Calculated properties

compound, symmetry, method, formation energy [eV/atom]
InAlSe₂, #15, WC, -0.70
ZrTiBSe, #160, r2SCAN, -1.08
Mg4HgTe5, R3m, r2SCAN, -0.88
Cs₃Rb₅S₄, #6, PET-MAD-S 1.6 (machine-learned potential), -1.22